GaN(0001), with three Cl for every four top Ga atoms, surface Ga atom (bonded to 3 N and Cl; 2.1 Å below the surface's top heavy atom; one of 12 alike)
functional: HSE06 ΔSCF on r2SCAN+rVV10 geometries
remark: its lab check passed, but had no case like this; the slab has an unscreened polarization field; its calibration, in a metal, may not carry over
Ga 2p3/2 CEBE (vs. vacuum, calibrated to one measured line): 1124.02 eV

clean (110)-oriented GaAs surface, surface Ga atom (bonded to 3 As, and to Cl and Hf of the adsorbate; 0.6 Å below the adsorbate-free surface's top heavy atom) beside intact adsorbed HfCl4, θ = 0.74 nm⁻²
functional: r2SCAN ΔSCF on r2SCAN+rVV10 geometries
remark: its lab check passed, but had no case like this; its calibration, in a metal, may not carry over
gallium 2p3/2 ionisation energy referred to the adsorbate-free surface's vacuum level after calibration against a single measured line: 1122.10 eV

OH-terminated amorphous InGaZnO4 (6.9 OH nm⁻²), surface Ga atom (bonded to 3 O, and to F of the adsorbate; 1.2 Å below the adsorbate-free surface's top heavy atom) beside reacted HF (split into F (on Ga) and H (on O)), θ = 0.86 nm⁻²
functional: r2SCAN ΔSCF on r2SCAN+rVV10 geometries
remark: its lab check passed, but had no case like this; one small patch, and a learned potential made the glass; the surface is metastable, as it has a lower form; its calibration, in a metal, may not carry over; other products may be lower
gallium 2p3/2 ionisation energy referred to the adsorbate-free surface's vacuum level after calibration against a single measured line: 1122.36 eV

bare β-Ga2O3(010), surface Ga atom (bonded to 3 O, and to O of the adsorbate; 0.1 Å above the adsorbate-free surface's top heavy atom) beside reacted acetylacetone (enol) (split into C5H7O2 (on Ga) and H (on O)), coverage 0.73 per nm²
functional: PBEsol ΔSCF on r2SCAN+rVV10 geometries
remark: its lab check passed, but had no case like this; the surface is metastable, as it has a lower form; its calibration, in a metal, may not carry over; other products may be lower
gallium 2p3/2 ionisation energy referred to the adsorbate-free surface's vacuum level after calibration against a single measured line: 1123.59 eV

bare (0001)-oriented ruthenium surface, Ga atom (bonded to 3 C, and to 3 Ru of the surface) of intact adsorbed GaMe3, θ = 0.99 nm⁻²
functional: RPBE ΔSCF on r2SCAN+rVV10 geometries
remark: its lab check passed, but had no case like this; its calibration, in a metal, may not carry over; at best metastable, as a reacted form is lower
Ga 2p3/2 binding energy (referenced to the Fermi level, calibrated to one measured line): 1116.15 eV

α-cristobalite SiO2(101) with 4.9 single silanols per nm², Ga atom (in C4H10Ga; bonded to 2 C, and to 2 O of the surface) of the adsorbed product of the step O-H* + GaEt3 → O-GaEt2* + C2H6, coverage 0.61 per nm²
functional: r2SCAN ΔSCF on r2SCAN+rVV10 geometries
remark: its lab check passed, but had no case like this; its calibration, in a metal, may not carry over; the product may have lower forms
gallium 2p3/2 ionisation energy referred to the adsorbate-free surface's vacuum level after calibration against a single measured line: 1122.73 eV

Si(100)-(2×1) with two H atoms per dimer, one at each end, Ga atom (bonded to H and 3 Cl) of intact adsorbed GaCl3, θ = 0.85 nm⁻²
functional: PBEsol ΔSCF on r2SCAN+rVV10 geometries
remark: its lab check passed, but had no case like this; its calibration, in a metal, may not carry over; at best metastable, as a reacted form is lower
gallium 2p3/2 ionisation energy referred to the adsorbate-free surface's vacuum level after calibration against a single measured line: 1123.00 eV